DFT results

PW91 gives the (0001) surface of α-Al2O3 [R-3c] (6.6 Å film) an ionization energy of 6.91 eV.